Computed values

monoclinic YNbO4, Li_Nb, 1 in 8; optPBE-vdW; net magnetic moment of the simulation cell (spin only): 4 μB; highest spin magnetic moment among all atomic sites: 0.641 μB
2H-BaNiO3 in P6_3/mmc, Ir_Ni, 1 in 6; PBEsol+SOC (remark: doubtful); net magnetic moment of the simulation cell (spin only): 0.255 μB; highest spin magnetic moment among all atomic sites: 0.249 μB; maximum absolute local orbital moment: 0.168 μB